Calculated properties

Q: What does HSE06 on r2SCAN geometries give for a Zn atom (bonded to 4 O; to 5 O without the defect; 3.46 Å from the defect) at interstitial H (charge -1; as H on metal; nearest metals In at 1.8 Å, In at 2.3 Å, Ga at 3.2 Å, Zn at 3.5 Å and Ga at 3.5 Å) in low-density a-InGaZnO4 model with ρ = 5.53 g·cm⁻³ (remark: such values missed their lab check; a learned potential made the glass; usually not the lowest form at this charge)?
A: The QCC C_Q for Zn-67 is -15.8 MHz.